Within r2SCAN meta-GGA, N1 S1 Zr4 in I4_1md is found to have an average Bader volume of Zr of 19.1 Å3, an average Bader volume of N of 13.1 Å3 and an average Bader volume of S of 21.8 Å3.
FrAlSe2 in C2/c was studied in r2SCAN+rVV10, where its average Bader volume of Fr equals 44.2 Å3, its average Bader volume of Al equals 6.0 Å3 and its average Bader volume of Se equals 43.7 Å3.
Within r2SCAN meta-GGA, Ag2 Ba1 Pd4 in I4/mmm is found to have an average Bader volume of Ba of 22.1 Å3, an average Bader volume of Pd of 19.0 Å3 and an average Bader volume of Ag of 17.5 Å3.
ordered Hf0.25Zr0.75C in Pm-3m was studied in r2SCAN meta-GGA, where its average Bader volume of Hf equals 11.5 Å3, its average Bader volume of Zr equals 11.4 Å3 and its average Bader volume of C equals 14.4 Å3.